DFT results

crystal  symmetry  experiment  theory  calculated band gap [eV]
MgSe  P6₃/mmc  MgSe (zinc blende, F-43m): band gap = 4.05 eV (300 K)  HSEsol  2.90
La₃ThTi₂V₂O₁₂  P1  -  DFT-r2SCAN  0.19
TlCeSe₂  R3̄m  -  DFT-HSE06  2.23
Ga₂O₃  Cmc2₁  Ga2O3 (C2/m): band gap = 4.8 eV  DFT-HSE06  4.32
NiTiTe₃  P6₃mc  -  DFT-HSE06  0.00
chalcopyrite ZnSiSb₂  -  -  DFT-HSE06  1.15
SrPbIn2Ge8N14  P-4  -  DFT-r2SCAN  1.80
TaIr3Au2  P-3m1  -  DFT-r2SCAN  0.00
PbSbF₇  P2₁  -  DFT-HSE06  5.85
Ag₂MgSnSe₄  I4̄  -  DFT-HSE06  1.31
TiIr₂Zn  Fm3̄m  -  DFT-r2SCAN  0.00
InAlSiTe₄  I222  -  DFT-HSE06  1.59
KAlP2  P212121  -  DFT-HSE06  2.31
GdZn7TiV15O48  P1  -  DFT-HSE06  3.69
Sr₂B₂N₃I  P2₁  -  DFT-HSE06  3.02
K5Li3BaMgNi2As4S4  P-1  -  DFT-HSE06  1.59
CsHf₂P₃  P3̄m1  -  r²SCAN+rVV10  0.00
BaV4C4  Cmcm  -  DFT-r2SCAN  0.00
TiTe4  P4/mcc  -  DFT-HSE06  0.00
Al2HfO5  Cmcm  -  DFT-HSE06  6.84
Cs2MnSe2  Pccm  -  r²SCAN+rVV10  1.53
Lu3GeNb3WO16  P1  -  r²SCANh  2.54
T-YTaO₄  -  YTaO4 (phase not stated): optical gap = 5.1 eV (undoped, absorption and luminescence spectra)  DFT-r2SCAN  4.97
SnGeS₄  Pban  -  r²SCAN+rVV10  1.37